formula & symmetry & case & functional & remark & result \\
\hline
trigonal In$_{5}$GaPAs$_{5}$ & P3m1, No. 156 & S-on-As substitution (SAs) (site 2 of 5), 1 in 15 & AM05 & doubtful: it includes the strain energy of another functional's geometry & energy of substitution -0.2 eV \\
orthorhombic CrNb$_{2}$CN$_{2}$ & Imm2, No. 44 & - & DFT (LDA) & - & electronic density of states near the Fermi level (within about 0.2 eV) 0.485 states/eV per atom; spin polarization ratio near the Fermi energy 21.86 %; maximum local spin moment 2.165 Bohr magnetons \\
Ru & - & (001)-oriented slab, about 10 Å thick & DFT-PBE & - & E$_{vac}$ − E$_{F}$ 4.8 eV \\
BaPtSb & P-6m2 & In substituting for Sb, 1 in 8 & DFT (r2SCAN) & - & electronic density of states near the Fermi level (within about 0.4 eV) 0.561 states/eV per atom \\